Calculations on the Al-Ta pair (Al_Zr–Ta_Zr) in monoclinic ZrO₂ (charge -1, spin 1/2, about C1 symmetry, nucleus: Zr with 7 O at 2.04 to 2.28 Å, 3.4 Å from the atom with the most spin) with PBEsol on HSE06 geometries (remark: not checked against measurements) yield a quadrupole coupling eQVzz/h of ⁹¹Zr of -19.2 MHz.

Calculations on the Al-F pair (Al_Si–F_O) in ZrSiO₄ (space group I4₁/amd) (charge -1, spin 1/2, about Cs symmetry, nucleus: Zr with 7 O at 2.16 to 2.34 Å and 1 F at 2.25 Å, with the most spin) with hybrid DFT (HSE06) (remark: not checked against measurements) yield a quadrupole coupling eQVzz/h of ⁹¹Zr of -53.6 MHz and a field-gradient asymmetry η of 0.52.

With r2SCAN on HSE06 geometries, we obtain for an Ag atom occupying a Hf lattice site (Ag_Hf) in hafnium zirconium oxide HfZrO₄ (space group Pc) (polar orthorhombic phase, Hf and Zr in alternate (001) planes, charge 0, spin 1/2, about C1 symmetry, nucleus: Zr with 7 O at 2.09 to 2.26 Å, 2.09 Å from the atom with the most spin) (remark: not checked against measurements) a quadrupole coupling eQVzz/h of ⁹¹Zr of -33.7 MHz.

With DD-PBE0 on HSE06 geometries, we obtain for the Ti-Zr pair (Ti_Al–Zr_Al) in wurtzite AlN (charge -1, spin 1/2, about Cs symmetry, nucleus: Zr with 5 N at 2.09 to 2.59 Å, part of the defect and with the most spin) (remark: not checked against measurements; the ground state is unsure) a quadrupole coupling eQVzz/h of ⁹¹Zr of 34.4 MHz.